Calculated properties

[HSE06] zinc blende GaAs (F-43m), Zn(Ga)-Si(As) complex, charge -1, spin 1/2, about C3v symmetry, nucleus: As with 1 Zn at 2.43 Å and 3 Ga at 2.43 to 2.44 Å, 4.02 Å from the atom with the most spin, mean of 3 alike: CQ(⁷⁵As) = -54.3 MHz, asymmetry parameter η = 0.26, Voronoi atomic spin population ρ = 0.035 electrons, l = 0 projected spin population in the atom's PAW sphere = 0.002 electrons, integrated p spin density inside the atomic PAW sphere = 0.018 electrons, d-orbital spin population in the atom's PAW sphere = 0.001 electrons